First-principles data

non-crystalline Ga-Zn oxide of metal composition Ga:Zn = 1:1, O atom (bonded to 1 Ga and 3 Zn; 3.46 Å from the defect) at an O vacancy holding one H (charge -1; as H on metal; the missing O was bonded to 1 Ga and 3 Zn; nearest metals Ga at 1.5 Å, Zn at 1.7 Å, Zn at 1.8 Å, Zn at 2.0 Å and Ga at 3.3 Å); HSE06 on r²SCAN geometries (remark: such values missed their lab check; a learned potential made the glass; metals trap two of the electrons, and in HSE06 such forms are almost never as stable as charge +1); quadrupole coupling C_Q of ¹⁷O -3.15 MHz